DFT results

PET-MAD-S 1.6 (machine-learned potential) gives violarite (FeNi2S4) [Fd-3m] ((110) plane strained biaxially by -1%) a strain-induced change in total energy of 2.072 meV atom⁻¹ and a ⟨σ∥⟩ (tension positive) of -2.335 GPa. PBEsol+D3 gives In5AlN6 [P3m1] (+1.5% biaxial strain in the (0001) plane) a strain-induced change in total energy of 4.919 meV atom⁻¹ and a ⟨σ∥⟩ (tension positive) of 3.510 GPa. PET-MAD-S 1.6+D3(BJ) (machine-learned potential) gives trigonal GaAl2As3 [P3m1] ((0001) plane strained biaxially by -2.4%) a strain-induced change in total energy of 13.30 meV atom⁻¹ and a ⟨σ∥⟩ (tension positive) of -4.074 GPa. PET-OMat-S (machine-learned potential) gives rhombohedral MnO [R-3m] (-1.5% (0001) biaxial strain, out-of-plane dimension fixed) (remark: doubtful) a strain-induced change in total energy of 5.409 meV atom⁻¹ and a ⟨σ∥⟩ (tension positive) of -5.269 GPa. SevenNet-l3i5 (machine-learned potential) gives monoclinic AgIn [Pm] (+1.6% (001) biaxial strain, out-of-plane dimension fixed) a strain-induced change in total energy of 3.764 meV atom⁻¹ and a ⟨σ∥⟩ (tension positive) of 1.651 GPa. PET-OMAD-S (machine-learned potential) gives trigonal ordered Si0.5Ge0.5 [P3m1] (ε_[1-100] = -1%, uniaxial) a strain-induced change in total energy of 0.734 meV atom⁻¹ and a uniaxial stress (tension positive) of -1.155 GPa. PBE predicts that trigonal HfSiC2 [P3m1] ((11-20) plane strained biaxially by -0.5%) has a strain-induced change in total energy of 0.712 meV atom⁻¹ and a ⟨σ∥⟩ (tension positive) of -1.714 GPa. MACE-MPA-0 (machine-learned potential) predicts that rhombohedral CdSnO3 [R32] (+3% (11-20) biaxial strain, out-of-plane dimension fixed) has a strain-induced change in total energy of 20.65 meV atom⁻¹ and a ⟨σ∥⟩ (tension positive) of 7.700 GPa.